Relaxed structures from a DFT study of In on Si's site at the Si core of the 90° Shockley partial in SiC (F-43m)

They can include metastable forms and reference structures, such as a clean host or a free molecule. Learned potentials proposed many of the starting structures, and made any amorphous part.

The defect in the dipole's cell (C288InSi287, charge -1), relaxed in r2SCAN:
576
Lattice="15.0888 -15.1411 0.0158 16.9147 15.1411 -0.0209 0 0 12.3218" pbc="T T T"
C 12.054 -10.416 0.011
Si 13.837 -9.779 0.01
C 8.443 -7.883 0.018
C 13.824 -7.884 0.008
Si 15.608 -7.254 0.007
Si 10.241 -7.239 0.007
C 15.645 -5.363 0.008
C 20.926 -5.377 0.007
Si 22.699 -4.785 0.023
Si 6.592 -4.71 0.018
Si 12.089 -4.713 0.005
Si 17.432 -4.733 0.005
C 22.753 -2.898 0.025
C 27.844 -2.916 0.007
C 6.503 -2.841 0.015
C 12.196 -2.823 0.004
C 17.54 -2.844 0.003
Si 2.876 -2.195 0.006
Si 14.033 -2.194 0.006
C 2.61 -0.307 0.023
C 14.302 -0.313 0.006
Si 0.809 0.321 0.001
C 16.28 2.212 0
C 27.267 2.157 0.005
Si 18.078 2.843 -0.004
Si 29.043 2.829 -0.007
Si 12.819 2.895 0.001
C 18.152 4.733 0.002
C 23.549 4.682 0.029
C 12.87 4.767 0.007
Si 25.352 5.332 0.005
Si 14.628 5.378 0.004
Si 19.948 5.354 0.006
C 9.339 7.247 -0.002
C 19.963 7.249 0.003
C 14.637 7.257 0.006
Si 11.103 7.852 0.021
Si 16.399 7.888 0
Si 21.752 7.884 0.007
C 11.08 9.717 0.048
C 16.362 9.775 -0.004
C 21.722 9.777 -0.004
Si 12.826 10.355 0.006
Si 18.127 10.41 -0.008
C 18.029 12.298 -0.017
Si 14.469 12.907 -0.018
Si 10.96 0.476 0.074
Si 23.544 2.757 0.066
Si 24.522 -2.323 0.171
C 25.056 -0.499 0.606
In 8.732 0.398 1.183
C 26.59 -0.493 1.316
C 13.051 -12.936 1.546
Si 14.814 -12.296 1.548
C 14.738 -10.407 1.548
C 20.032 -10.369 1.53
Si 16.507 -9.772 1.547
C 11.131 -7.889 1.549
C 16.491 -7.884 1.546
C 21.773 -7.874 1.539
Si 12.93 -7.253 1.549
Si 18.262 -7.25 1.545
C 18.292 -5.368 1.545
Si 20.066 -4.751 1.547
Si 9.366 -4.656 1.515
Si 14.771 -4.728 1.548
C 20.15 -2.867 1.541
C 9.401 -2.732 1.456
Si 16.696 -2.202 1.541
Si 11.329 -2.146 1.531
C 22.173 -0.38 1.49
C 16.944 -0.317 1.527
Si 18.764 0.312 1.499
Si 30.173 0.311 1.51
C 3.262 2.227 1.529
C 13.647 2.22 1.544
C 18.962 2.201 1.529
C 8.425 2.491 1.49
Si 15.422 2.849 1.542
Si 20.795 2.805 1.534
Si 4.99 2.896 1.511
Si 10.189 2.956 1.527
C 15.495 4.737 1.544
C 20.846 4.709 1.544
C 26.244 4.666 1.539
C 10.232 4.813 1.54
Si 6.698 5.407 1.51
Si 11.992 5.387 1.546
Si 17.273 5.368 1.542
C 17.289 7.259 1.541
Si 13.748 7.876 1.548
Si 19.069 7.891 1.541
C 13.714 9.753 1.549
C 19.038 9.786 1.536
Si 15.462 10.396 1.536
Si 20.82 10.43 1.535
C 15.37 12.281 1.523
Si 17.109 12.93 1.521
C 16.884 14.821 1.515
Si 11.132 -9.804 1.552
Si 23.545 -7.291 1.552
Si 7.546 -7.232 1.562
C 12.967 -5.353 1.55
C 23.541 -5.442 1.56
C 7.55 -5.306 1.553
Si 25.291 -4.837 1.626
C 3.822 -2.815 1.555
C 14.881 -2.836 1.55
Si 21.924 -2.271 1.555
Si 26.965 -2.329 1.555
Si 5.617 -2.154 1.568
C 5.349 -0.262 1.589
C 11.758 -0.3 1.596
Si 3.49 0.34 1.552
Si 13.496 0.327 1.562
Si 26.269 2.728 1.552
Si 22.654 5.329 1.568
C 22.666 7.25 1.55
C 11.993 7.251 1.558
C 25.263 -2.993 1.715
C 24.384 2.108 1.657
Si 23.921 0.233 1.87
C 29.276 -0.336 3.008
Si 21.342 0.27 3.019
Si 27.401 0.264 2.962
Si 7.576 2.982 3.028
C 15.715 -12.927 3.086
Si 17.468 -12.288 3.088
C 12.05 -10.424 3.088
C 17.395 -10.403 3.085
Si 13.834 -9.783 3.087
Si 19.152 -9.763 3.08
C 8.443 -7.888 3.099
C 13.824 -7.888 3.087
C 19.131 -7.888 3.083
Si 15.608 -7.256 3.085
Si 20.894 -7.27 3.083
Si 10.237 -7.232 3.087
C 15.646 -5.366 3.085
C 20.902 -5.412 3.087
C 10.258 -5.309 3.078
Si 22.668 -4.844 3.093
Si 12.08 -4.703 3.091
Si 17.431 -4.734 3.084
Si 6.654 -4.639 3.098
C 22.676 -3.017 3.09
C 27.847 -2.902 3.102
C 12.166 -2.807 3.099
C 17.537 -2.846 3.081
C 6.648 -2.678 3.102
Si 2.868 -2.199 3.085
Si 14.023 -2.187 3.092
Si 19.326 -2.221 3.078
Si 8.621 -2.13 3.069
C 9.174 -0.374 3.14
C 2.625 -0.308 3.077
C 14.311 -0.306 3.113
C 19.551 -0.333 3.057
Si 0.825 0.322 3.064
Si 10.882 0.332 3.128
Si 16.11 0.324 3.086
C 11.011 2.233 3.067
C 16.288 2.213 3.079
C 21.659 2.158 3.097
C 27.242 2.163 3.064
C 5.826 2.352 3.069
Si 18.086 2.842 3.074
Si 29.032 2.818 3.059
Si 12.784 2.85 3.079
C 12.847 4.736 3.086
C 18.159 4.736 3.079
C 23.546 4.681 3.129
C 7.569 4.835 3.065
Si 25.352 5.328 3.088
Si 9.341 5.405 3.075
Si 14.616 5.362 3.083
Si 19.955 5.359 3.083
C 14.628 7.245 3.086
C 9.338 7.26 3.085
C 19.976 7.264 3.081
Si 11.107 7.849 3.103
Si 16.395 7.882 3.081
Si 21.771 7.905 3.086
C 11.09 9.703 3.131
C 16.358 9.771 3.077
C 21.761 9.826 3.077
Si 12.826 10.359 3.095
Si 18.123 10.407 3.073
C 18.024 12.296 3.063
Si 14.464 12.917 3.055
Si 6.042 0.5 3.204
Si 23.533 2.758 3.186
Si 24.357 -2.347 3.268
C 23.845 -0.513 3.732
Si 8.116 0.499 4.313
C 22.307 -0.5 4.405
C 26.732 -0.38 4.547
C 13.037 -12.94 4.62
Si 14.808 -12.302 4.624
C 14.733 -10.411 4.627
C 20.027 -10.361 4.632
Si 11.15 -9.783 4.63
Si 16.504 -9.775 4.625
C 11.141 -7.878 4.625
C 16.488 -7.888 4.625
C 21.772 -7.866 4.629
Si 18.258 -7.254 4.622
Si 23.544 -7.28 4.64
Si 7.543 -7.235 4.64
Si 12.936 -7.249 4.626
C 12.974 -5.355 4.624
C 18.287 -5.374 4.624
C 23.543 -5.424 4.647
C 7.549 -5.311 4.638
Si 20.059 -4.764 4.624
Si 9.37 -4.683 4.642
Si 14.776 -4.729 4.625
C 20.136 -2.89 4.622
C 3.805 -2.833 4.623
C 14.889 -2.841 4.625
Si 21.907 -2.327 4.612
Si 26.959 -2.272 4.632
Si 16.7 -2.203 4.622
Si 5.577 -2.147 4.628
C 16.949 -0.318 4.622
Si 3.422 0.334 4.636
Si 18.746 0.316 4.603
Si 30.152 0.308 4.567
C 3.252 2.229 4.619
C 13.643 2.222 4.624
C 18.951 2.206 4.618
C 8.432 2.325 4.563
Si 15.424 2.847 4.618
Si 20.775 2.82 4.622
Si 26.339 2.807 4.637
Si 4.98 2.908 4.617
Si 10.19 2.9 4.601
C 15.494 4.736 4.623
C 20.839 4.72 4.628
C 26.279 4.709 4.623
C 10.213 4.77 4.612
Si 22.647 5.341 4.65
Si 6.694 5.415 4.604
Si 11.981 5.369 4.627
Si 17.273 5.366 4.62
C 11.985 7.237 4.64
C 17.289 7.256 4.621
C 22.663 7.256 4.632
Si 13.745 7.866 4.628
Si 19.069 7.887 4.62
C 13.715 9.742 4.628
C 19.035 9.78 4.614
Si 15.461 10.396 4.616
Si 20.815 10.422 4.614
C 15.367 12.286 4.601
Si 17.108 12.931 4.599
C 16.885 14.823 4.577
Si 25.299 -4.825 4.685
C 25.277 -2.973 4.74
C 9.411 -2.782 4.657
Si 11.302 -2.155 4.659
C 5.166 -0.283 4.668
C 11.637 -0.273 4.712
Si 13.461 0.336 4.656
C 24.557 2.141 4.742
Si 24.988 0.259 4.954
C 7.8 -0.289 6.012
Si 21.516 0.261 6.049
Si 8.319 -2.146 6.11
C 19.641 -0.336 6.102
C 29.357 -0.34 6.122
Si 27.566 0.263 6.08
C 21.691 2.159 6.138
C 5.868 2.258 6.146
Si 7.585 2.936 6.109
C 7.573 4.795 6.135
C 18.026 12.298 6.144
Si 14.469 12.907 6.142
C 15.704 -12.927 6.167
Si 17.455 -12.285 6.167
C 12.054 -10.418 6.171
C 17.391 -10.396 6.166
Si 13.836 -9.78 6.169
Si 19.144 -9.74 6.161
C 8.444 -7.886 6.18
C 13.824 -7.886 6.167
C 19.133 -7.865 6.164
Si 15.608 -7.255 6.166
Si 10.245 -7.249 6.171
Si 20.902 -7.247 6.166
C 15.646 -5.364 6.166
C 20.925 -5.374 6.17
C 10.279 -5.347 6.163
Si 22.698 -4.784 6.185
Si 6.6 -4.696 6.175
Si 12.094 -4.72 6.167
Si 17.432 -4.733 6.164
C 22.752 -2.898 6.186
C 27.843 -2.917 6.168
C 6.519 -2.808 6.172
C 12.205 -2.831 6.167
C 17.542 -2.844 6.162
Si 2.871 -2.195 6.169
Si 14.041 -2.198 6.167
Si 19.338 -2.218 6.153
C 2.605 -0.309 6.179
C 14.319 -0.316 6.171
Si 0.805 0.32 6.157
Si 16.106 0.322 6.156
Si 6.035 0.359 6.18
C 16.283 2.212 6.16
C 27.267 2.157 6.165
C 11.075 2.349 6.157
Si 18.081 2.844 6.156
Si 23.544 2.757 6.227
Si 29.043 2.828 6.153
Si 12.826 2.898 6.162
C 18.154 4.735 6.163
C 23.549 4.682 6.19
C 12.867 4.766 6.168
Si 25.352 5.33 6.167
Si 9.341 5.386 6.151
Si 14.628 5.377 6.165
Si 19.949 5.356 6.166
C 9.337 7.244 6.16
C 14.635 7.256 6.168
C 19.965 7.253 6.164
Si 11.101 7.851 6.182
Si 16.399 7.888 6.161
Si 21.755 7.888 6.169
C 11.079 9.715 6.209
C 16.361 9.774 6.157
C 21.729 9.788 6.159
Si 12.825 10.354 6.167
Si 18.126 10.409 6.154
Si 24.522 -2.323 6.332
Si 10.93 0.498 6.291
C 25.056 -0.499 6.767
Si 8.823 0.503 7.326
C 26.59 -0.494 7.476
C 9.415 -2.741 7.619
C 8.45 2.318 7.632
C 13.049 -12.937 7.705
Si 14.811 -12.296 7.708
C 14.736 -10.407 7.708
C 20.024 -10.36 7.689
Si 11.133 -9.808 7.714
Si 16.504 -9.771 7.707
C 11.134 -7.896 7.712
C 16.489 -7.884 7.706
C 21.772 -7.877 7.701
Si 12.932 -7.258 7.71
Si 23.543 -7.293 7.713
Si 7.546 -7.23 7.722
Si 18.259 -7.248 7.705
C 12.972 -5.359 7.711
C 18.291 -5.366 7.706
C 23.54 -5.443 7.721
C 7.551 -5.299 7.712
Si 9.372 -4.666 7.675
Si 14.775 -4.731 7.709
Si 20.065 -4.748 7.708
C 20.149 -2.864 7.702
C 3.817 -2.815 7.715
C 14.888 -2.84 7.71
Si 21.924 -2.27 7.716
Si 26.964 -2.33 7.716
Si 11.345 -2.154 7.689
Si 16.702 -2.203 7.701
Si 5.602 -2.141 7.73
C 22.174 -0.379 7.651
C 11.77 -0.301 7.745
C 16.954 -0.318 7.687
Si 3.461 0.342 7.714
Si 13.513 0.327 7.719
Si 18.769 0.312 7.66
Si 30.169 0.31 7.668
C 3.251 2.231 7.689
C 13.651 2.22 7.704
C 18.965 2.201 7.69
Si 26.269 2.727 7.713
Si 15.427 2.849 7.703
Si 20.796 2.806 7.695
Si 4.973 2.91 7.672
Si 10.201 2.944 7.69
C 15.496 4.737 7.704
C 20.847 4.711 7.704
C 26.244 4.664 7.701
C 10.218 4.796 7.702
Si 22.654 5.33 7.729
Si 6.692 5.405 7.671
Si 11.987 5.379 7.708
Si 17.274 5.368 7.703
C 11.987 7.243 7.719
C 17.289 7.259 7.702
C 22.667 7.252 7.711
Si 13.745 7.872 7.709
Si 19.069 7.891 7.702
C 13.711 9.749 7.71
C 19.038 9.786 7.697
Si 15.46 10.394 7.697
Si 20.818 10.432 7.697
C 15.367 12.279 7.683
Si 17.105 12.93 7.682
C 16.876 14.82 7.671
Si 25.29 -4.838 7.787
C 5.295 -0.258 7.756
C 24.384 2.107 7.818
C 25.262 -2.994 7.876
Si 23.921 0.233 8.031
C 9.118 -0.279 9.036
Si 27.401 0.264 9.124
C 15.707 -12.926 9.246
Si 17.458 -12.284 9.248
C 17.39 -10.4 9.245
Si 13.834 -9.784 9.249
Si 19.146 -9.758 9.241
C 13.824 -7.89 9.249
C 19.128 -7.884 9.244
Si 15.608 -7.256 9.248
Si 20.891 -7.267 9.241
Si 10.239 -7.235 9.246
C 15.647 -5.367 9.248
C 20.901 -5.41 9.246
C 10.262 -5.313 9.234
Si 12.085 -4.708 9.248
Si 17.431 -4.734 9.246
C 17.538 -2.846 9.244
Si 2.861 -2.197 9.249
Si 19.326 -2.22 9.24
Si 8.609 -2.101 9.188
C 2.594 -0.307 9.232
C 19.552 -0.332 9.22
C 29.275 -0.337 9.17
Si 0.808 0.322 9.223
Si 10.885 0.342 9.247
Si 16.118 0.323 9.243
Si 21.343 0.27 9.181
C 11.017 2.236 9.224
C 16.291 2.213 9.239
C 27.242 2.162 9.226
C 5.807 2.365 9.219
Si 18.088 2.842 9.235
Si 29.032 2.817 9.221
Si 7.571 2.947 9.18
Si 12.79 2.852 9.241
C 12.846 4.735 9.247
C 18.16 4.736 9.24
C 7.574 4.806 9.203
Si 25.353 5.328 9.248
Si 9.339 5.397 9.238
Si 14.616 5.361 9.245
Si 19.956 5.359 9.244
C 14.627 7.244 9.247
C 9.335 7.254 9.245
C 19.976 7.265 9.241
Si 16.393 7.882 9.242
Si 21.771 7.907 9.247
C 16.357 9.769 9.238
C 21.761 9.829 9.237
Si 18.121 10.406 9.235
C 18.019 12.294 9.223
Si 14.463 12.916 9.216
C 12.051 -10.425 9.251
C 8.443 -7.887 9.258
Si 22.668 -4.843 9.254
Si 6.653 -4.632 9.257
C 22.676 -3.017 9.251
C 27.846 -2.903 9.263
C 12.176 -2.814 9.253
C 6.646 -2.665 9.252
Si 14.032 -2.191 9.25
C 14.323 -0.309 9.264
Si 5.989 0.51 9.337
C 21.66 2.158 9.258
Si 23.533 2.758 9.347
C 23.546 4.681 9.29
Si 11.104 7.845 9.265
C 11.089 9.7 9.291
Si 12.824 10.357 9.256
Si 24.357 -2.347 9.429
C 23.846 -0.513 9.893
Si 8.087 0.503 10.341
C 22.307 -0.5 10.567
C 26.733 -0.38 10.709
Si 30.15 0.308 10.73
C 8.426 2.312 10.712
C 16.882 14.824 10.742
C 13.036 -12.94 10.783
Si 14.807 -12.302 10.787
C 14.733 -10.411 10.79
C 20.024 -10.358 10.789
Si 11.15 -9.782 10.792
Si 16.503 -9.774 10.789
C 11.141 -7.876 10.787
C 16.488 -7.887 10.788
C 21.772 -7.868 10.778
Si 18.258 -7.254 10.785
Si 23.544 -7.281 10.8
Si 7.544 -7.231 10.799
Si 12.936 -7.249 10.788
C 12.973 -5.354 10.786
C 18.287 -5.374 10.787
C 23.543 -5.425 10.806
C 7.55 -5.305 10.796
Si 20.059 -4.764 10.786
Si 25.299 -4.826 10.846
Si 9.371 -4.668 10.784
Si 14.775 -4.729 10.787
C 20.136 -2.89 10.783
C 3.805 -2.83 10.78
C 9.418 -2.751 10.773
C 14.888 -2.84 10.788
Si 21.907 -2.327 10.774
Si 26.959 -2.272 10.793
Si 11.309 -2.156 10.807
Si 16.699 -2.203 10.784
Si 5.583 -2.13 10.793
C 5.114 -0.273 10.793
C 11.647 -0.284 10.816
C 16.945 -0.317 10.784
Si 3.39 0.341 10.785
Si 13.461 0.333 10.797
Si 18.745 0.316 10.766
C 3.241 2.235 10.775
C 13.642 2.22 10.782
C 18.951 2.206 10.779
Si 15.423 2.846 10.779
Si 20.775 2.82 10.783
Si 26.339 2.807 10.799
Si 4.972 2.911 10.775
Si 10.185 2.892 10.766
C 15.494 4.735 10.783
C 20.84 4.72 10.789
C 26.279 4.71 10.784
C 10.211 4.765 10.772
Si 22.647 5.341 10.81
Si 6.692 5.412 10.751
Si 11.98 5.366 10.791
Si 17.273 5.365 10.781
C 11.985 7.235 10.801
C 17.288 7.256 10.781
C 22.664 7.257 10.792
Si 13.745 7.865 10.789
Si 19.068 7.887 10.781
C 13.714 9.741 10.789
C 19.034 9.78 10.774
Si 15.46 10.395 10.777
Si 20.814 10.424 10.775
C 15.366 12.285 10.762
Si 17.107 12.931 10.761
C 25.277 -2.973 10.901
C 24.557 2.142 10.903
Si 24.989 0.259 11.115
C 7.677 -0.43 11.86
Si 8.293 -2.159 12.213
Si 21.514 0.261 12.211
Si 27.567 0.263 12.242
C 15.706 -12.927 12.33
Si 17.457 -12.285 12.331
C 17.393 -10.397 12.329
Si 19.149 -9.743 12.324
C 19.136 -7.868 12.326
Si 20.905 -7.251 12.324
C 10.272 -5.33 12.318
Si 19.337 -2.219 12.316
C 19.638 -0.336 12.265
C 29.358 -0.34 12.286
Si 6.029 0.342 12.275
Si 16.095 0.323 12.316
C 21.691 2.159 12.3
C 5.867 2.251 12.292
C 11.072 2.345 12.314
Si 7.579 2.956 12.27
C 7.566 4.816 12.275
Si 9.341 5.388 12.311
